clean (0001) surface of ruthenium, MoCl5 adsorbed on a full inhibitor layer of pyridine (bound by pyridine → pyridine*; 2.5 per nm²), less one molecule per cell,, 1.57 nm² cell / optB88-vdW//r2SCAN+rVV10 (remark: not checked against measurements) / energy of molecular adsorption, with negative values meaning bound: -5.19 eV
gaseous isopropoxodimethylgallium (GaMe2(OiPr)), O atom (bonded to C and Ga), isolated molecule / r2SCAN on r2SCAN+rVV10 geometries / initial-state Bader charge of O (no core hole): -1.20 e / Bader charge on core-ionised O, counting the hole's positive charge: -0.70 e
the gas-phase ion-pair formation e⁻ + La(OMe)2 → La(OMe)⁺ + OCH3⁻ + e⁻ / r2SCAN-D4//ωB97X-D3(BJ) (remark: not checked against measurements) / thermodynamic threshold (T = 0 K): 8.35 eV
amorphous oxide of In and Ga in the atomic ratio 1:5, Ga atom (neighbours O at 1.91, 1.92, 1.95, 2.02 and 2.06 Å; nearest metal Ga at 2.96 Å; 5.12 Å from the defect) at an O vacancy (charge +1; the missing O was bonded to 4 Ga; nearest metals Ga at 1.9 Å, Ga at 2.2 Å, Ga at 2.3 Å, Ga at 2.4 Å and Ga at 3.5 Å) / HSE06 on r2SCAN geometries (remark: a learned potential made the glass; it may ionize in a larger cell; this form is never the stable one in HSE06) / s-projected atomic spin population (PAW sphere): 0.006 electrons / α minus β p-electron population in the atom's PAW sphere: 0.003 electrons / d-projected spin population within the atomic PAW sphere: 0.001 electrons
non-crystalline Si3N4 with 4.3 surface NH2 and 4.3 surface NH per square nanometer, tricarbonyl(trimethylenemethane)ruthenium adsorbed on a full inhibitor layer of benzenethiol (bound by PhSH + NH2* → C6H5S* + NH3; 3.4 per nm²), less one molecule per cell,, 1.16 nm² cell / r2SCAN+rVV10 (remark: not checked against measurements; one patch of a glass that a learned potential made; the slab has a lower form) / energy of molecular adsorption, with negative values meaning bound: -0.52 eV
first transition state in the aqueous cleavage of the Si-N bond of Si(OH)3-NHSiF3 (a cluster model of silicon nitride) by F⁻, 3 further explicit waters, etchant at 1 mol/L, associative path; at this point: Si-F forms / ωB97M-V/SMD//B3LYP-D4 / Wiberg bond index (WBI) for the Si-N bond to the departing group: 0.66 / IAO atomic charge at the Si centre: 1.88 e / IAO charge q(N) of the leaving atom: -1.24 e / Si-F Wiberg bond order (forming bond): 0.17
one HF molecule on free-standing nanoporous monolayer h-BN (one six-atom ring removed, 6 rim atoms each terminated by one H) / HSE06-D3(BJ) on r2SCAN+rVV10 geometries (remark: r2SCAN+rVV10 missed its lab check on the few such cases measured) / physisorption energy E_phys (negative if exothermic): -0.250 eV
the gas-phase dissociative ionization e⁻ + MoO2Me → Mo(O)Me + O⁺ + 2 e⁻ / r2SCAN-D4//ωB97X-D3(BJ) (remark: not checked against measurements) / thermodynamic threshold (T = 0 K): 20.45 eV
In-Ga-Zn oxide (amorphous, 4:1:1 metal atomic ratio), O atom (bonded to 2 In, 1 Ga and 1 Zn; 2.77 Å from the defect) at an O vacancy holding one H (charge -1; as H on metal; the missing O was bonded to 1 In and 2 Ga; nearest metals Zn at 1.7 Å, In at 1.8 Å, In at 2.3 Å, In at 2.4 Å and Ga at 3.5 Å) / LAK on r2SCAN geometries (remark: such values missed their lab check; a learned potential made the glass; metals trap two of the electrons, and in HSE06 such forms are almost never as stable as charge +1) / C_Q(¹⁷O): 3.03 MHz
CoLaSi3 [I4mm], r2SCAN structure / PBEsol + Boltzmann transport with a constant mean free path (remark: the same calculation in r2SCAN missed its lab check) / apparent charge-carrier density from the modulus of the mean Hall constant at 295 K: 9.05 ×10²² cm⁻³ / Hall mobility at 295 K divided by the mean free path in nm: 0.387 cm²/Vs
gas-phase reaction Hf(CH3O)(MeCp)2(CH3) + cyclo[NHSiH2NHSiH2] → Hf(NHSiH2NHSiH2OCH3)(MeCp)2(CH3), second reactant: a molecular model of a silazane ring of two Si; surface modeled: silicon nitride / PBE0-D3(BJ)//ωB97X-D3(BJ) (remark: not checked against measurements; a structure keeps a stray imaginary mode) / TS enthalpy at 298 K relative to separated reactants (singlet pathway, step 2 of 2): -63.0 kJ/mol
bare W(110), reaction MoCl5 → MoCl4* + Cl* at a full inhibitor layer of benzenethiol (bound by PhSH → C6H5* + S* + ½ H2; 2.0 per nm²), less one molecule per cell,, 1.48 nm² cell / r2SCAN+rVV10 (remark: not checked against measurements; from a constrained structure, not a true saddle) / transition-state level, with the zero of energy at the separated reactants: -5.67 eV / shift of the transition-state energy by the inhibitor, inhibited less uninhibited surface, each at its best site: 1.09 eV